First-principles data

crystal & symmetry & system & functional & result \\
\hline
HfMoCo4 & F-43m & - & GGA-PBEsol & Drude plasma energy (mean over directions) 2.958 eV; resistivity times mean free path, ρλ (mean over directions) 9.696 10⁻¹⁶ Ω m²; Poisson's ratio (Hill average) 0.300; longitudinal speed of sound in a polycrystal 5.957 km/s; transverse speed of sound in a polycrystal 3.181 km/s; elastic Debye temperature 458.8 K \\
Al5PSb4 & I-4 & -2.4% biaxial strain in the (001) plane & r²SCAN & calculated band gap 1.29 eV \\